crystal & system & theory & remark & ⁷¹Ga C_Q [MHz] & quadrupolar asymmetry parameter η_Q \\
\hline
am-InGaZnO4 & Ga atom (bonded to 5 O; 3.96 Å from the defect) at an O vacancy holding one H (charge +1; as H on metal; the missing O was bonded to 2 In, 1 Ga and 1 Zn; nearest metals Ga at 1.7 Å, In at 2.4 Å, Zn at 2.6 Å, In at 2.8 Å and Zn at 3.2 Å) & r²SCAN & such values missed their lab check; a learned potential made the glass & -6.7 & 0.64 \\